With PBEsol, we obtain for In3NAsSb in P3m1, #156 (+0.5% uniaxial strain along [1-100]) (remark: doubtful) an electron-phonon coupling strength λ of 0.418 and an electron mean free path λ (300 K) of 5.815 nm.
With PBEsol, we obtain for ZrMoN in P4/nmm (-0.5% uniaxial strain along [110]) an electron-phonon coupling strength λ of 0.467 and an electron mean free path λ (300 K) of 7.498 nm.
Calculations on CuAsS in Pmn21, #31 (on the lattice of NiAsS) with r²SCAN yield an electron-phonon coupling strength λ of 0.518 and an electron mean free path λ (300 K) of 5.735 nm.
With r²SCAN, we obtain for TiGe in Pnma, #62 (remark: doubtful) an electron-phonon coupling strength λ of 0.108 and an electron mean free path λ (300 K) of 15.29 nm.
Calculations on Ta3Ru in Pm-3n, #223 (on the lattice of Mo3Ru) with r²SCAN yield an electron-phonon coupling strength λ of 0.377 and an electron mean free path λ (300 K) of 6.387 nm.
Calculations on MoRu2 in C2/c, #15 (on the lattice of MoNi2) with PBEsol yield an electron-phonon coupling strength λ of 0.472 and an electron mean free path λ (300 K) of 7.479 nm.
Calculations on IrNi3 in Pm-3m with r²SCAN yield an electron-phonon coupling strength λ of 0.292 and an electron mean free path λ (300 K) of 6.390 nm.
With r²SCAN, we obtain for RuRhGa2 in Fm-3m, #225 an electron-phonon coupling strength λ of 0.163 and an electron mean free path λ (300 K) of 26.90 nm.
Calculations on TiTa2NbC4 in Pmm2, #25 with r²SCAN yield an electron-phonon coupling strength λ of 0.727 and an electron mean free path λ (300 K) of 4.368 nm.
Calculations on NbRu3Al2 in Cmmm, #65 with r²SCAN yield an electron-phonon coupling strength λ of 0.166 and an electron mean free path λ (300 K) of 19.86 nm.
With r²SCAN, we obtain for Cu3Al5 in Amm2 an electron-phonon coupling strength λ of 0.357 and an electron mean free path λ (300 K) of 13.32 nm.
With r²SCAN, we obtain for LaAg3Al2 in Cmmm an electron-phonon coupling strength λ of 0.410 and an electron mean free path λ (300 K) of 8.726 nm.
With r²SCAN, we obtain for NiCuAl in Imm2 an electron-phonon coupling strength λ of 0.383 and an electron mean free path λ (300 K) of 12.00 nm.
With r²SCAN, we obtain for Ru2RhNiAl4 in Pmm2 (-1% uniaxial strain along [100]) an electron-phonon coupling strength λ of 0.098 and an electron mean free path λ (300 K) of 36.56 nm.
Calculations on NbMo2Al in Ama2 (on the lattice of WMo2Al) with r²SCAN yield an electron-phonon coupling strength λ of 0.665 and an electron mean free path λ (300 K) of 2.394 nm.
Calculations on PdNiSi2 in Pmc21, #26 with r²SCAN yield an electron-phonon coupling strength λ of 0.304 and an electron mean free path λ (300 K) of 10.58 nm.